formula  symmetry  case  method  remark  result
YNi2Ge2  I4/mmm  (001) top surface, current in that plane and perpendicular to [100], single crystal with fully diffuse surfaces  r2SCAN + a Boltzmann size-effect model  not checked against measurements; its bulk resistivity comes from a calculation that missed its lab check  line resistivity at 295 K (5 nm CD, aspect ratio 1) 57.7 micro-ohm cm; line resistivity at 295 K (10 nm CD, aspect ratio 1) 43.5 micro-ohm cm; line resistivity at 295 K (20 nm CD, aspect ratio 1) 36.1 micro-ohm cm
SrAg5  P6/mmm  (11-20) top surface, current in that plane and perpendicular to [0001], single crystal with fully diffuse surfaces  r2SCAN + a Boltzmann size-effect model  not checked against measurements; its bulk resistivity comes from a calculation that missed its lab check  line resistivity at 295 K (5 nm CD, aspect ratio 1) 41.2 micro-ohm cm; line resistivity at 295 K (10 nm CD, aspect ratio 1) 25.8 micro-ohm cm; line resistivity at 295 K (20 nm CD, aspect ratio 1) 17.7 micro-ohm cm
MgAu2Ga  P6_3/mmc  (10-10) top surface, current in that plane and perpendicular to [-12-10], single crystal with fully diffuse surfaces  r2SCAN + a Boltzmann size-effect model  not checked against measurements; its bulk resistivity comes from a calculation that missed its lab check  line resistivity at 295 K (5 nm CD, aspect ratio 1) 61.2 micro-ohm cm; line resistivity at 295 K (10 nm CD, aspect ratio 1) 42.8 micro-ohm cm; line resistivity at 295 K (20 nm CD, aspect ratio 1) 31.9 micro-ohm cm
scandium digermanide (ScGe2)  Cmcm  averaged over orientations, single crystal with fully diffuse surfaces  r2SCAN + a Boltzmann size-effect model  not checked against measurements; its bulk resistivity comes from a calculation that missed its lab check  line resistivity at 295 K (5 nm CD, aspect ratio 1) 49.6 micro-ohm cm; line resistivity at 295 K (10 nm CD, aspect ratio 1) 35.1 micro-ohm cm; line resistivity at 295 K (20 nm CD, aspect ratio 1) 27.8 micro-ohm cm; line resistivity at 295 K (50 nm CD, aspect ratio 1) 23.7 micro-ohm cm
YRh2Si2  I4/mmm  (101) top surface, current in that plane and perpendicular to [010], single crystal with fully diffuse surfaces  r2SCAN + a Boltzmann size-effect model  not checked against measurements; its bulk resistivity comes from a calculation that missed its lab check  line resistivity at 295 K (5 nm CD, aspect ratio 1) 35.5 micro-ohm cm; line resistivity at 295 K (10 nm CD, aspect ratio 1) 24.4 micro-ohm cm; line resistivity at 295 K (20 nm CD, aspect ratio 1) 19.0 micro-ohm cm
face-centered cubic iridium  -  (001) top surface, current along [110], single crystal with fully diffuse surfaces  r2SCAN + a Boltzmann size-effect model  not checked against measurements  line resistivity at 295 K (5 nm CD, aspect ratio 1) 10.3 micro-ohm cm; line resistivity at 295 K (10 nm CD, aspect ratio 1) 7.61 micro-ohm cm; line resistivity at 295 K (20 nm CD, aspect ratio 1) 6.15 micro-ohm cm
TaPd2  Immm  (110) top surface, current along [1-10], single crystal with fully diffuse surfaces  r2SCAN + a Boltzmann size-effect model  not checked against measurements; its bulk resistivity comes from a calculation that missed its lab check  line resistivity at 295 K (5 nm CD, aspect ratio 1) 27.3 micro-ohm cm; line resistivity at 295 K (10 nm CD, aspect ratio 1) 20.0 micro-ohm cm; line resistivity at 295 K (20 nm CD, aspect ratio 1) 16.3 micro-ohm cm
PtCu3  Pm-3m  (111) top surface, current in that plane and perpendicular to [10-1], single crystal with fully diffuse surfaces  r2SCAN + a Boltzmann size-effect model  not checked against measurements; its bulk resistivity comes from a calculation that missed its lab check  line resistivity at 295 K (5 nm CD, aspect ratio 1) 21.5 micro-ohm cm; line resistivity at 295 K (10 nm CD, aspect ratio 1) 12.5 micro-ohm cm; line resistivity at 295 K (20 nm CD, aspect ratio 1) 7.80 micro-ohm cm
MoNi3  Pmmn  (100) top surface, current along [001], single crystal with fully diffuse surfaces, with the a axis shorter than b  r2SCAN + a Boltzmann size-effect model  not checked against measurements; its bulk resistivity comes from a calculation that missed its lab check  line resistivity at 295 K (5 nm CD, aspect ratio 1) 142 micro-ohm cm; line resistivity at 295 K (10 nm CD, aspect ratio 1) 97.2 micro-ohm cm; line resistivity at 295 K (20 nm CD, aspect ratio 1) 75.8 micro-ohm cm
CaNi2Ge2  I4/mmm  (111) top surface, current in that plane and perpendicular to [1-10], single crystal with fully diffuse surfaces  r2SCAN + a Boltzmann size-effect model  not checked against measurements; its bulk resistivity comes from a calculation that missed its lab check  line resistivity at 295 K (5 nm CD, aspect ratio 1) 35.5 micro-ohm cm; line resistivity at 295 K (10 nm CD, aspect ratio 1) 25.5 micro-ohm cm; line resistivity at 295 K (20 nm CD, aspect ratio 1) 20.8 micro-ohm cm
Mg2Cu  Fddd  (011) top surface, current in that plane and perpendicular to [100], single crystal with fully diffuse surfaces, with a the shortest axis and c the longest  r2SCAN + a Boltzmann size-effect model  not checked against measurements; its bulk resistivity comes from a calculation that missed its lab check  line resistivity at 295 K (5 nm CD, aspect ratio 1) 36.8 micro-ohm cm; line resistivity at 295 K (10 nm CD, aspect ratio 1) 22.5 micro-ohm cm; line resistivity at 295 K (20 nm CD, aspect ratio 1) 15.0 micro-ohm cm
Al5Mo  R-3c  (11-20) top surface, current along [1-100], single crystal with fully diffuse surfaces  r2SCAN + a Boltzmann size-effect model  not checked against measurements; its bulk resistivity comes from a calculation that missed its lab check  line resistivity at 295 K (5 nm CD, aspect ratio 1) 69.3 micro-ohm cm; line resistivity at 295 K (10 nm CD, aspect ratio 1) 44.7 micro-ohm cm; line resistivity at 295 K (20 nm CD, aspect ratio 1) 32.1 micro-ohm cm
tetragonal pentatungsten trisilicide  -  (101) top surface, current along [11-1], single crystal with fully diffuse surfaces  r2SCAN + a Boltzmann size-effect model  not checked against measurements; its bulk resistivity comes from a calculation that missed its lab check  line resistivity at 295 K (5 nm CD, aspect ratio 1) 72.5 micro-ohm cm; line resistivity at 295 K (10 nm CD, aspect ratio 1) 58.7 micro-ohm cm; line resistivity at 295 K (20 nm CD, aspect ratio 1) 52.0 micro-ohm cm
tetragonal tin monophosphide  -  (101) top surface, current along [010], single crystal with fully diffuse surfaces  r2SCAN + a Boltzmann size-effect model  not checked against measurements; its bulk resistivity comes from a calculation that missed its lab check  line resistivity at 295 K (5 nm CD, aspect ratio 1) 23.9 micro-ohm cm; line resistivity at 295 K (10 nm CD, aspect ratio 1) 15.0 micro-ohm cm; line resistivity at 295 K (20 nm CD, aspect ratio 1) 10.3 micro-ohm cm
hcp Mg  P63/mmc  averaged over orientations, single crystal with fully diffuse surfaces  PBEsol + a Boltzmann size-effect model  not checked against measurements  line resistivity at 295 K (5 nm CD, aspect ratio 1) 22.1 micro-ohm cm; line resistivity at 295 K (10 nm CD, aspect ratio 1) 13.0 micro-ohm cm; line resistivity at 295 K (20 nm CD, aspect ratio 1) 8.35 micro-ohm cm; line resistivity at 295 K (50 nm CD, aspect ratio 1) 5.49 micro-ohm cm
LiPd2Sn  Fm-3m  (001) top surface, current along [110], single crystal with fully diffuse surfaces  r2SCAN + a Boltzmann size-effect model  not checked against measurements; its bulk resistivity comes from a calculation that missed its lab check; the phonons aren't converged; the lattice has imaginary phonons at 295 K in one or more functionals  line resistivity at 295 K (5 nm CD, aspect ratio 1) 27.0 micro-ohm cm; line resistivity at 295 K (10 nm CD, aspect ratio 1) 18.1 micro-ohm cm; line resistivity at 295 K (20 nm CD, aspect ratio 1) 13.5 micro-ohm cm
LiCu2Si  Fm-3m  (001) top surface, current in that plane and perpendicular to [110], single crystal with fully diffuse surfaces  r2SCAN + a Boltzmann size-effect model  not checked against measurements; its bulk resistivity comes from a calculation that missed its lab check  line resistivity at 295 K (5 nm CD, aspect ratio 1) 24.3 micro-ohm cm; line resistivity at 295 K (10 nm CD, aspect ratio 1) 14.8 micro-ohm cm; line resistivity at 295 K (20 nm CD, aspect ratio 1) 9.87 micro-ohm cm
WRh3  P6_3/mmc  (10-10) top surface, current along [0001], single crystal with fully diffuse surfaces  r2SCAN + a Boltzmann size-effect model  not checked against measurements; its bulk resistivity comes from a calculation that missed its lab check  line resistivity at 295 K (5 nm CD, aspect ratio 1) 27.3 micro-ohm cm; line resistivity at 295 K (10 nm CD, aspect ratio 1) 23.6 micro-ohm cm; line resistivity at 295 K (20 nm CD, aspect ratio 1) 21.4 micro-ohm cm
HfNi2Si2  I4/mmm  (100) top surface, current in that plane and perpendicular to [010], single crystal with fully diffuse surfaces  r2SCAN + a Boltzmann size-effect model  not checked against measurements; its bulk resistivity comes from a calculation that missed its lab check  line resistivity at 295 K (5 nm CD, aspect ratio 1) 21.0 micro-ohm cm; line resistivity at 295 K (10 nm CD, aspect ratio 1) 14.5 micro-ohm cm; line resistivity at 295 K (20 nm CD, aspect ratio 1) 11.2 micro-ohm cm
Al2Ti  Cmmm  (101) top surface, current in that plane and perpendicular to [10-1], single crystal with fully diffuse surfaces, with the a axis shorter than b  r2SCAN + a Boltzmann size-effect model  not checked against measurements; its bulk resistivity comes from a calculation that missed its lab check  line resistivity at 295 K (5 nm CD, aspect ratio 1) 68.6 micro-ohm cm; line resistivity at 295 K (10 nm CD, aspect ratio 1) 42.0 micro-ohm cm; line resistivity at 295 K (20 nm CD, aspect ratio 1) 28.7 micro-ohm cm
NbRh3  P6_3/mmc  (10-11) top surface, current in that plane and perpendicular to [-12-10], single crystal with fully diffuse surfaces  r2SCAN + a Boltzmann size-effect model  not checked against measurements; its bulk resistivity comes from a calculation that missed its lab check  line resistivity at 295 K (5 nm CD, aspect ratio 1) 32.4 micro-ohm cm; line resistivity at 295 K (10 nm CD, aspect ratio 1) 21.3 micro-ohm cm; line resistivity at 295 K (20 nm CD, aspect ratio 1) 15.7 micro-ohm cm
LuCd2  P6/mmm  (10-10) top surface, current in that plane and perpendicular to [0001], single crystal with fully diffuse surfaces  PBEsol + a Boltzmann size-effect model  not checked against measurements; its bulk resistivity comes from a calculation that missed its lab check; the phonons aren't converged; the lattice has imaginary phonons at 295 K in one or more functionals  line resistivity at 295 K (5 nm CD, aspect ratio 1) 38.3 micro-ohm cm; line resistivity at 295 K (10 nm CD, aspect ratio 1) 28.1 micro-ohm cm; line resistivity at 295 K (20 nm CD, aspect ratio 1) 22.9 micro-ohm cm
A15 Mo3Ge  -  (110) top surface, current in that plane and perpendicular to [001], single crystal with fully diffuse surfaces  r2SCAN + a Boltzmann size-effect model  not checked against measurements; its bulk resistivity comes from a calculation that missed its lab check  line resistivity at 295 K (5 nm CD, aspect ratio 1) 32.7 micro-ohm cm; line resistivity at 295 K (10 nm CD, aspect ratio 1) 23.6 micro-ohm cm; line resistivity at 295 K (20 nm CD, aspect ratio 1) 19.1 micro-ohm cm
L12 PdCu3  Pm-3m  (001) top surface, current in that plane and perpendicular to [100], single crystal with fully diffuse surfaces  r2SCAN + a Boltzmann size-effect model  not checked against measurements; its bulk resistivity comes from a calculation that missed its lab check  line resistivity at 295 K (5 nm CD, aspect ratio 1) 19.0 micro-ohm cm; line resistivity at 295 K (10 nm CD, aspect ratio 1) 10.8 micro-ohm cm; line resistivity at 295 K (20 nm CD, aspect ratio 1) 6.66 micro-ohm cm
Pd2B  Pnnm  (110) top surface, current along [001], single crystal with fully diffuse surfaces  r2SCAN + a Boltzmann size-effect model  not checked against measurements; its bulk resistivity comes from a calculation that missed its lab check  line resistivity at 295 K (5 nm CD, aspect ratio 1) 85.7 micro-ohm cm; line resistivity at 295 K (10 nm CD, aspect ratio 1) 53.5 micro-ohm cm; line resistivity at 295 K (20 nm CD, aspect ratio 1) 37.4 micro-ohm cm
fcc calcium metal  -  (111) top surface, current along [10-1], single crystal with fully diffuse surfaces  r2SCAN + a Boltzmann size-effect model  not checked against measurements  line resistivity at 295 K (5 nm CD, aspect ratio 1) 30.7 micro-ohm cm; line resistivity at 295 K (10 nm CD, aspect ratio 1) 18.4 micro-ohm cm; line resistivity at 295 K (20 nm CD, aspect ratio 1) 12.1 micro-ohm cm
CaCu4In  F-43m  averaged over orientations, single crystal with fully diffuse surfaces  RPBE + a Boltzmann size-effect model  not checked against measurements; its bulk resistivity comes from a calculation that missed its lab check  line resistivity at 295 K (5 nm CD, aspect ratio 1) 40.0 micro-ohm cm; line resistivity at 295 K (10 nm CD, aspect ratio 1) 27.4 micro-ohm cm; line resistivity at 295 K (20 nm CD, aspect ratio 1) 21.0 micro-ohm cm; line resistivity at 295 K (50 nm CD, aspect ratio 1) 17.3 micro-ohm cm
dihafnium silicide (Hf2Si)  I4/mcm  (110) top surface, current in that plane and perpendicular to [001], single crystal with fully diffuse surfaces  r2SCAN + a Boltzmann size-effect model  not checked against measurements; its bulk resistivity comes from a calculation that missed its lab check  line resistivity at 295 K (5 nm CD, aspect ratio 1) 90.7 micro-ohm cm; line resistivity at 295 K (10 nm CD, aspect ratio 1) 62.5 micro-ohm cm; line resistivity at 295 K (20 nm CD, aspect ratio 1) 47.9 micro-ohm cm
Ca2MgPt2  Immm  (111) top surface, current along [1-10], single crystal with fully diffuse surfaces  r2SCAN + a Boltzmann size-effect model  not checked against measurements; its bulk resistivity comes from a calculation that missed its lab check  line resistivity at 295 K (5 nm CD, aspect ratio 1) 32.9 micro-ohm cm; line resistivity at 295 K (10 nm CD, aspect ratio 1) 20.8 micro-ohm cm; line resistivity at 295 K (20 nm CD, aspect ratio 1) 14.5 micro-ohm cm
D022 tantalum trialuminide  I4/mmm  (101) top surface, current in that plane and perpendicular to [010], single crystal with fully diffuse surfaces, D022 structure  r2SCAN + a Boltzmann size-effect model  not checked against measurements; its bulk resistivity comes from a calculation that missed its lab check  line resistivity at 295 K (5 nm CD, aspect ratio 1) 126 micro-ohm cm; line resistivity at 295 K (10 nm CD, aspect ratio 1) 79.3 micro-ohm cm; line resistivity at 295 K (20 nm CD, aspect ratio 1) 53.8 micro-ohm cm
fcc metallic rhodium  -  (001) top surface, current along [110], single crystal with fully diffuse surfaces  r2SCAN + a Boltzmann size-effect model  not checked against measurements  line resistivity at 295 K (5 nm CD, aspect ratio 1) 9.96 micro-ohm cm; line resistivity at 295 K (10 nm CD, aspect ratio 1) 7.27 micro-ohm cm; line resistivity at 295 K (20 nm CD, aspect ratio 1) 5.86 micro-ohm cm
PtCd  P4/mmm  (100) top surface, current in that plane and perpendicular to [010], single crystal with fully diffuse surfaces  r2SCAN + a Boltzmann size-effect model  not checked against measurements; its bulk resistivity comes from a calculation that missed its lab check  line resistivity at 295 K (5 nm CD, aspect ratio 1) 21.9 micro-ohm cm; line resistivity at 295 K (10 nm CD, aspect ratio 1) 12.3 micro-ohm cm; line resistivity at 295 K (20 nm CD, aspect ratio 1) 7.44 micro-ohm cm